First-principles data

1. 4-atom Cu nanocluster on the (101) face of α-cristobalite SiO<sub>2</sub> carrying 2.4 Me3SiO groups/nm² and 2.4 OH groups/nm², most stable three-dimensional or standing geometry: r2SCAN+rVV10 (remark: may include a change of the surface itself; an atom lies within the surface) shortest Cu-Cu distance within the cluster 2.24 Å, shortest distance to a surface H atom 1.87 Å, net Bader charge on the cluster 0.08 e, net Hirshfeld spin moment on the cluster 0.0 μB, adhesion energy against the free cluster frozen in this shape (positive if bound) 2.02 eV
2. cluster of 5 Cu atoms on Si(111) with each top Si atom bonded to one CH<sub>3</sub>, most stable three-dimensional or standing geometry: r2SCAN+rVV10 (remark: may include a change of the surface itself) shortest Cu-Cu distance within the cluster 2.29 Å, shortest distance to a surface H atom 1.94 Å, net Bader charge on the cluster 0.00 e, net Hirshfeld spin moment on the cluster 0.9 μB, adhesion energy against the free cluster frozen in this shape (positive if bound) 1.15 eV
3. 2-atom Cu cluster on TiN(111) capped by 1 ML O occupying the N sites of the following layer, most stable three-dimensional or standing geometry: r2SCAN+rVV10 (remark: an idealized termination) shortest Cu-Cu distance within the cluster 2.19 Å, shortest distance to a surface O atom 1.86 Å, net Bader charge on the cluster 0.34 e, net Hirshfeld spin moment on the cluster 0.3 μB, adhesion energy against the free cluster frozen in this shape (positive if bound) 1.38 eV